Fe3 Ga1 Ge2 [P6/mmm, hexagonal], neutral Ge-site vacancy, 36-atom host supercell by r2SCAN meta-GGA => density of states N(E) averaged over approximately E$_{F}$ ± 0.4 eV 0.470 states/eV per atom, electron spin polarization in an energy window around E$_{F}$ -25.46 %, net magnetic moment of the simulation cell (spin only) 37.51 Bohr magnetons, largest on-site spin moment 2.443 Bohr magnetons
Cd1 Hg6 Se8 Zn1 [P-42m, tetragonal], neutral Hg-site vacancy (site 3 of 3), 32-atom host supercell, chemical potentials taken from the elemental phases by PET-OMat-S (machine-learned potential) => E$_{f}$ 1.85 eV
Ge6SSeTe4 [P3m1], Cl substituting for S, 1 in 4 by MS2 (remark: doubtful: it includes the strain energy of another functional's geometry) => ΔE$_{sub}$ 0.19 eV
As4 B7 Ga1 In4 P8 [Fmm2, orthorhombic] by PET-OMat-S (machine-learned potential) => G$_{H}$ 54.38 GPa, Hill-averaged Young's modulus 137.6 GPa, highest phonon frequency at q = 0 for the cell used in the calculation 657.9 cm⁻¹, ΔH$_{mix}$ relative to Ga$_{2}$InP$_{2}$As (Pmm2) and B$_{2}$InP$_{2}$As (Pmm2) 33.98 meV/atom, polycrystalline Poisson's ratio ν (Hill average) 0.265, empirically estimated Vickers hardness 8.212 GPa
Al2 Cu1 Se4 [I-42m, tetragonal], As-on-Se substitution, 1 in every 20 substituted by N12 => density of states N(E) averaged over approximately E$_{F}$ ± 0.4 eV 0.452 states/eV per atom
Co8 Si1 [I4/mmm, tetragonal], Zn-on-Co substitution (next to 11 Co and 1 Si), 1 in every 24 substituted by GAM => density of states N(E) averaged over approximately E$_{F}$ ± 0.4 eV 1.097 states/eV per atom, electron spin polarization in an energy window around E$_{F}$ -71.71 %, net magnetic moment of the simulation cell (spin only) 37.88 Bohr magnetons, largest on-site spin moment 1.759 Bohr magnetons
As1 Sb1 Se2 U2 [P2$_{1}$/m, monoclinic] by PBEsol+SOC => net spin moment 0.62 μB per atom
Ca2 Pt4 Sc1 Si3 [C222, orthorhombic], neutral Si-site vacancy (5-fold site), 30-atom host supercell, chemical potentials taken from the elemental phases by r2SCAN-L (remark: doubtful: it includes the strain energy of another functional's geometry) => E$_{f}$ 1.58 eV
As1 Fr1 H1 [C2/m, monoclinic], neutral H-site vacancy, 36-atom host supercell, chemical potentials taken from the elemental phases by GGA-PBEsol => E$_{f}$ 0.53 eV
Ba1 Ca1 S2 [P6$_{3}$/mmc, hexagonal], (11-20) surface plane, 4.2 Å slab by HSE06 hybrid DFT => average nearest-neighbor distance 2.760 Å, slab thickness between the outermost nuclei 2.296 Å, closest atom–atom distance 2.686 Å
Hf1 N5 Zr5 [C2/m, monoclinic], (100) surface plane, 14.5 Å slab by PET-OMat-S (machine-learned potential) => γ$_{surf}$ 2.57 J m-2
B1 Se1 Ta1 [R-3m, rhombohedral], neutral Ta-site vacancy, 24-atom host supercell, chemical potentials taken from the elemental phases by OFR2 (remark: doubtful: it includes the strain energy of another functional's geometry) => E$_{f}$ 4.60 eV
Mg1 Se1 Te3 Zn3 [Cm, monoclinic], (010) surface plane, 10.7 Å slab by DFT-LDA (remark: doubtful: it includes the strain energy of another functional's geometry) => γ$_{surf}$ 0.41 J m-2
Al5 Co2 Cu2 Pt1 [C2/m, monoclinic] by r2SCAN meta-GGA => density of states N(E) averaged over approximately E$_{F}$ ± 0.4 eV 0.399 states/eV per atom
Cu2 Mo1 Ti5 [I4/mmm, tetragonal] by PET-MAD-S 1.6 (machine-learned potential) => lowest q = 0 optical phonon frequency ν$_{opt}$ (minus sign if imaginary) 83.56 cm⁻¹
Sb2 Si1 Zr6 [P31m, trigonal], neutral Sb-on-Zr antisite defect (11-fold site), 27-atom host supercell, chemical potentials taken from the elemental phases by GGA-PBEsol => E$_{f}$ 1.72 eV
La2Cr2C3 [C2/m], neutral N interstitial, 28-atom cell by r2SCAN meta-GGA => density of states N(E) averaged over approximately E$_{F}$ ± 0.4 eV 0.626 states/eV per atom
Ni1 Pt4 V5 [P4/mmm, tetragonal], (101) surface plane, 10.5 Å slab by BEEF-vdW => work function φ 4.63 eV
Nb4W3Mo2 [P-3m1] by r2SCAN+SOC (remark: doubtful: it includes the strain energy of another functional's geometry) => formation energy from the elements -0.09 eV per atom
Bi1 F6 Mo1 [R-3, rhombohedral] by PBEsol+SOC => largest on-site spin moment 2.495 Bohr magnetons, maximum on-site orbital magnetic moment (absolute value) 0.112 Bohr magnetons
Pt1 Sc6 Se2 [P-62m, hexagonal], neutral Se self-interstitial, 27-atom host supercell by r2SCAN+SOC => density of states N(E) averaged over approximately E$_{F}$ ± 0.4 eV 0.772 states/eV per atom
Zr2NiAl8 [P4/mmm], neutral Al-on-Zr antisite, 33-atom cell, from the pure elements by r2SCAN+SOC => E$_{f}$ 2.40 eV
Mo2 Ti3 [R-3m, rhombohedral] by rVV10 => density of states N(E) averaged over approximately E$_{F}$ ± 0.2 eV 1.297 states/eV per atom
NaC (sodium carbide) [Immm, orthorhombic], (010) surface plane, 16.2 Å slab by SevenNet-0 (machine-learned potential) => γ$_{surf}$ 0.50 J m-2
Co2 Fe3 Ni5 [P2/m, monoclinic] by MACE-MPA-0 (machine-learned potential) => B$_{0}$ 201 GPa
F6 Na1 Rb2 Rh1 [Fm-3m, cubic] by DFT-LDA => calculated bandgap 1.79 eV
Nb1 S8 Ta3 [Immm, orthorhombic] by HSE06 hybrid DFT (remark: doubtful: the cell and its end members may not have kept one structure) => ΔH$_{mix}$ relative to NbS$_{2}$ (P42/mnm) and TaS$_{2}$ (P42/mnm) -2.882 meV/atom
GeAs$_{2}$ (germanium diarsenide), neutral Ge-on-As antisite defect (site 4 of 4) in a sheet, 48-atom host supercell by HISS => ionization potential 5.60 eV
As1 Ca2 Mg1 P1 [Cmc2$_{1}$, orthorhombic], (100) surface plane, 8.4 Å slab by HSE06 hybrid DFT => average nearest-neighbor distance 2.647 Å, slab thickness between the outermost nuclei 6.626 Å, closest atom–atom distance 2.488 Å
C5 Hf1 Zr5 [P-1, triclinic], neutral N at an interstitial site, 33-atom host supercell, chemical potentials taken from the elemental phases by r2SCAN+SOC (remark: doubtful: it includes the strain energy of another functional's geometry) => E$_{f}$ -4.66 eV
Ni5 Se2 Sn1 [Fmmm, orthorhombic] by r2SCAN+rVV10 => density of states N(E) averaged over approximately E$_{F}$ ± 0.4 eV 0.581 states/eV per atom
Cr1 Mo1 Ru6 [P-6m2, hexagonal] by r2SCAN meta-GGA => transverse sound velocity v$_{t}$ of the polycrystalline aggregate 3.813 km/s, Debye temperature derived from elastic moduli 530.6 K